First-principles data

Task: estimate the r2SCAN meta-GGA result for the Σ9 (771)/(-5-57)[1-10] asymmetric tilt grain boundary in diamond-cubic Ge (remark: not checked against measurements; a lower structure may exist; may not be converged).
Answer: work of separation into two free surfaces 2.00 J/m²

Q: What does B2GP-PLYP-D3(BJ)//ωB97X-D3(BJ) give for the ionizing collision of an electron with a free RhClBr2 molecule producing RhBr2 + Cl⁺ + 2e (remark: not checked against measurements; a ground state's spin is unsure)?
A: The thermodynamic energy threshold E_thr at 0 K is 15.39 eV.

Q: What does RPBE//rev-vdW-DF2 give for the Al(CH3)2Cl adsorbate on the Al termination of θ-CuAl2(001) with an existing chlorine adlayer of 8.2 atoms nm⁻² (1.46 nm² cell) (remark: the same calculation in rev-vdW-DF2 missed its lab check on clean surfaces; the surface itself rearranges; it binds differently on the clean surface)?
A: The E_ads − E_ads(clean surface), positive if weaker is 0.86 eV.

Task: estimate the r2SCAN meta-GGA result for B19 AuCd (Pmma) (remark: not checked against measurements).
Answer: fraction of the Fermi surface area on open sheets 97 %, closed electron pockets, proportion of FS area 2 % and fraction of the total Fermi surface area in closed hole pockets 1 %

Task: estimate the HSE06 on r2SCAN geometries result for an O atom (bonded to 1 In, 1 Ga and 2 Zn at 1.94 to 2.35 Å) in amorphous In-Ga-Zn-O (In:Ga:Zn = 1:2:1) (defect-free, quenched sample 1) (remark: such values missed their lab check; a learned potential made the glass).
Answer: C_Q (e²qQ/h) of ¹⁷O -2.65 MHz

Task: estimate the ωB97M-V/SMD//B3LYP-D4 with no outer waters result for the water-solvated [TiO(C3H2O4)(H2O)3] complex (distorted octahedral, singlet, ligand bound by 2 carboxyl O; ligand, in any protonation state: malonate).
Answer: IAO charge on Ti 1.41 e, intrinsic atomic orbital charge on the malonate ligand -1.26 e, mean IAO partial charge on the H₂O ligands 0.16 e, oxo oxygen partial charge from intrinsic atomic orbital analysis -0.63 e and IAO charge on the most positive H 0.449 e

Q: What does B3LYP-D4/C-PCM with no outer waters give for aqueous [IrCl5(H2O)]⁻ (octahedral, doublet)?
A: The bond length r(O-H) at the H bearing the most positive charge is 0.975 angstrom, the ZPVE is 82.9 kJ/mol and the coordination number of Ir is 6.

Task: estimate the r2SCAN ΔSCF on r2SCAN+rVV10 geometries result for a surface O atom (bonded to H and Si, and to In of the adsorbate; level with the adsorbate-free surface's top heavy atom) beside reacted InMe3 (split into C2H6In (on Ge and O) and CH3 (on Si)) on Si0.5Ge0.5(100) with OH and H coadsorbed at the Si and Ge sites, respectively, of every dimer, on alternate sides of the row (coverage 0.82 per nm²) (remark: its lab check passed, but had no case like this; one random arrangement of the alloy; other products may be lower).
Answer: O 1s core-level binding energy (CLBE, from the surface's pre-adsorption vacuum level, aligned to one measured peak) 537.37 eV

Q: What does DD-PBE0 give for the N-for-O substitution in amorphous In-Ga oxide with 3 In to every 1 Ga (remark: a learned potential made the glass; not checked against measurements, and a related check on crystals missed)?
A: The standard deviation of the (+1/-1) charge transition level over sites is 0.23 eV and the σ[ε(+1/-1) − EV] over sites is 0.25 eV.

Q: What does HISS give for a substitutional Ag impurity at the Hf site in monoclinic HfO2 (net spin 1 μB at charge +2 and 0 μB at charge +1, in a metastable form at charge +1) (remark: such values missed their lab check)?
A: The free-to-bound emission linewidth at 0 K (electron capture in charge state +2) is 0.54 eV.

Task: estimate the HSE06-D3(BJ) on r2SCAN+rVV10 geometries result for a single S atom on freestanding pristine 1L h-BN (remark: barely checked against measurements).
Answer: binding energy at the most stable site (relative to the free atom, positive if bound) 0.78 eV

Task: estimate the r2SCAN meta-GGA result for an O atom (bonded to 1 In and 3 Ga; 3.50 Å from the defect) at interstitial H (charge +1; as a hydroxyl; nearest metals Ga at 2.5 Å, Ga at 2.6 Å, In at 2.7 Å, Ga at 2.7 Å and In at 2.9 Å) in amorphous In-Ga oxide (In:Ga = 1:2) (remark: such values missed their lab check; a learned potential made the glass; includes a lasting rearrangement of the glass).
Answer: C_Q (e²qQ/h) of ¹⁷O 2.25 MHz and quadrupole asymmetry parameter η 0.66

Task: estimate the ωB97M-V/SMD//B3LYP-D4 result for Ga–O bond breaking mediated by two HF in the Ga2O3 model compound Ga(OH)2(H2O)-OGa(OH)2(H2O) in water (3 further explicit waters, etchant at 1 mol/L, its parts already together, a path on which the metal first binds the new group) (remark: this method missed its lab check; the metal has fewer neighbors than in many solids, so may react far more easily than its film; the metal may hold too few waters; ωB97M-V's barriers on metals are below measured ones; forms with a further bridge, which can be much lower, were left out).
Answer: gas-phase electronic contribution to the activation free energy at 25 °C 0.4 kJ/mol, continuum solvation correction ΔΔG_solv to the free-energy barrier at 25 °C 44.2 kJ/mol, ΔZPE‡ at 25 °C 0.1 kJ/mol, thermal enthalpy contribution to the Gibbs free energy of activation at 25 °C -4.4 kJ/mol and -TΔS term in the Gibbs free energy barrier at 25 °C 8.1 kJ/mol

Task: estimate the transition-state theory on rev-vdW-DF2//r2SCAN+rVV10 result for the reaction N-H* + Ru(EtCp)2 → N-Ru(EtCp)* + EtCpH (Ru(EtCp)2 = bis(ethylcyclopentadienyl)ruthenium) at a full inhibitor layer of HCOOH (bound by HCOOH + NH2* → CHO2* + NH3; 4.3 per nm²) on amorphous Si3N4 film surface with NH2 and NH site densities of 4.3 and 4.3 nm⁻², respectively (1.16 nm² cell, gas at 10 Pa) (remark: not checked against measurements; its edge-sharing tetrahedra may be unusually reactive; one patch of a glass that a learned potential made; the slab has a lower form; with estimated vibrations).
Answer: activation energy for reaction out of the adsorbed state from the Arrhenius equation at 250 °C 2.68 eV, base-10 logarithm of the unimolecular rate constant from the adsorbed state in s⁻¹ at 250 °C -12.9, log10 kr (reverse reaction, kr in s⁻¹) at 250 °C 5.2, kB T² d ln k_des/dT for the gaseous product at 250 °C 1.16 eV, log10 of the desorption rate constant of the gaseous product in s⁻¹ at 250 °C 7.2 and decadic logarithm of the reaction probability per incident molecule at 250 °C -22.8

Task: estimate the harmonic transition-state theory on rev-vdW-DF2 result for O transfer from adsorbed HCO to the Mo/Si-terminated tetragonal MoSi2(110) surface to give CH* and O* (remark: this method missed its lab check on barriers).
Answer: log₁₀ of the forward rate constant kf (s⁻¹) at 200 °C 8.9, log₁₀ of the forward rate constant kf (s⁻¹) at 300 °C 9.6, log₁₀ of the forward rate constant kf (s⁻¹) at 400 °C 10.2 and log10 of the reverse rate coefficient in s⁻¹ per surface site at 300 °C, for unit coverages of the reacting species -3.1

Q: What does rev-vdW-DF2 give for C-for-Se substitution in a freestanding 1T-phase ZrSe2 monolayer (remark: a shallow level, mostly set by the cell's size; depends on the cell's size; one charge is never the lowest in HSE06 (negative U); such values missed their lab check)?
A: The (-2/-1) charge transition level above the VBM is 0.41 eV, the (-2/-1) charge transition level below the CBM is 0.05 eV and the (-1/-2) transition level referenced to vacuum is -5.35 eV.

Task: estimate the RPBE result for a magnesium film strained to the in-plane lattice constant of bare TiC(100) (remark: the same calculation in r2SCAN+rVV10 missed its lab check on wetting).
Answer: film growth energy per atom for ML 1 with unstrained bulk metal as the reference (negative sign = wetting) -0.29 eV, ΔEf (ML 2) per atom vs. unstrained bulk metal 0.08 eV, ΔEf (ML 3) per atom vs. unstrained bulk metal 0.05 eV, γ(1 ML/substrate) − γ(bare substrate), with μ_metal = E_bulk -0.50 J/m² and first-layer binding energy per atom with respect to isolated gas-phase atoms (positive if bound) 1.63 eV

Task: estimate the r2SCAN meta-GGA result for an In atom (bonded to 5 O; 2.71 Å from the defect) at an O vacancy (charge 0; the missing O was bonded to 4 In; nearest metals In at 1.6 Å, In at 2.1 Å, In at 2.1 Å and In at 2.7 Å) in glassy In2O3 (remark: not checked against measurements; a learned potential made the glass; it may ionize in a larger cell; with the core hole its sign may differ).
Answer: initial-state In 1s core-level binding energy shift relative to the In average in the defect-free film 0.26 eV and defect-induced initial-state shift in the In 1s binding energy of the same atom 0.17 eV

Q: What does PBE0-D3(BJ)//ωB97X-D3(BJ) give for the complex of MoO2(CH3)F with Al(CH3)2F formed when MoO2F2 and Al(CH3)3 exchange ligands in the gas phase (singlet) (remark: not checked against measurements)?
A: The enthalpy relative to the separated reactants at 298 K is -182.6 kJ/mol.

Task: estimate the ωB97M-V//ωB97X-D3(BJ) result for the gas-phase ion-pair formation e⁻ + Co(EtCp)H → CoH⁺ + EtCp⁻ + e⁻ (remark: not checked against measurements).
Answer: thermodynamic energy threshold E_thr at 0 K 9.54 eV

Q: What does harmonic transition-state theory on optB88-vdW//rev-vdW-DF2 give for the splitting of surface-bound BN into adsorbed boron and nitrogen atoms on Si-terminated NiSi2(111) (remark: the same calculation in rev-vdW-DF2 missed its lab check on barriers; the surface itself rearranges; a lower minimum than the products' lies just after the saddle)?
A: The log10 of the reverse rate coefficient in s⁻¹ per surface site at 300 °C, for unit coverages of the reacting species is 10.2.

Q: What does r2SCAN meta-GGA give for a Ca self-interstitial in rhombohedral Ca1 Si2 (R-3m) (remark: not checked against measurements)?
A: The effective energy of formation of the defect at 300 °C, stoichiometric crystal is 3.96 eV.

Task: estimate the B2GP-PLYP-D3(BJ)//ωB97X-D3(BJ) result for the splitting of a free MoOS molecule into neutral MoS and O fragments (remark: not checked against measurements).
Answer: energy required to break the bond at T = 0 K 6.69 eV

Task: estimate the PBE0-D3(BJ) result for gaseous WF5(OH).
Answer: r(W-F) between the central atom and the ligand 1.842 angstrom, r(W-O) between the central atom and the ligand 1.835 angstrom, partial charge on the central W from IAO population analysis 2.41 e and net atomic charge of the central tungsten atom by Bader partitioning 3.52 e